Calculated properties

## trigonal WMo2CrN4 [P3m1], Sn_Cr defect (site 1 of 2), 16.7% Sn
DFT (PBEsol) results
remark: doubtful
DOS within ~0.4 eV of EF: 0.453 states/eV per atom
spin polarisation of the electronic states near the Fermi level: 9.89 %
net spin magnetization integrated over the cell: 4.109 μB
maximum site-projected spin moment: 1.558 μB

## tetragonal SrLa2Ag [P4mm]
PBEsol+D3(BJ) results
DOS within ~0.4 eV of EF: 1.228 states/eV per atom

## Ba3Sc2ZrO9 [P-3m1], Mg substituting for Sc, 16.7% Mg
r2SCAN meta-GGA results
DOS within ~0.4 eV of EF: 0.872 states/eV per atom

## tetragonal TaW2Mo4 [I4mm], V_W^× defect (8-fold site), 35-atom cell
rev-vdW-DF2 results
DOS within ~0.4 eV of EF: 0.601 states/eV per atom

## trigonal TiMoSe2Te2 [P3m1], S_Se defect (site 4 of 4), 1 in 12
DFT-LDA results
DOS within ~0.4 eV of EF: 0.505 states/eV per atom

## monoclinic La3Ru2Sn7 [P2/m], As_Sn defect (site 2 of 4), 1 in 14
HSE06 hybrid DFT results
DOS within ~0.4 eV of EF: 0.490 states/eV per atom

## trigonal Mg2Ga [P31m], V_Mg^× defect (13-fold site), 54-atom cell
MS-PBEl results
DOS within ~0.4 eV of EF: 0.353 states/eV per atom

## tetragonal LaScHfPt2 [I-4m2], Zr_Hf defect, 20% Zr
DFT (PBEsol) results
DOS within ~0.4 eV of EF: 0.828 states/eV per atom

## orthorhombic Hf2Zr2Al3 [Cmmm], C_i^× defect, 28-atom cell
r2SCAN meta-GGA results
DOS within ~0.4 eV of EF: 0.542 states/eV per atom

## trigonal Hf3Ti3C2N4 [P3m1], Nb_Hf defect (site 2 of 3), 1 in 12
TM results
DOS within ~0.4 eV of EF: 0.312 states/eV per atom

## rock-salt CrN, Ge_Cr defect, 1 in 16
SCAN+rVV10 results
remark: not the ground state
DOS within ~0.4 eV of EF: 0.102 states/eV per atom
spin polarisation of the electronic states near the Fermi level: -27.82 %
net spin magnetization integrated over the cell: 44.23 μB
maximum site-projected spin moment: 2.825 μB

## triclinic Zr4Ti3N7 [P-1]
DFT-LDA results
DOS within ~0.4 eV of EF: 0.378 states/eV per atom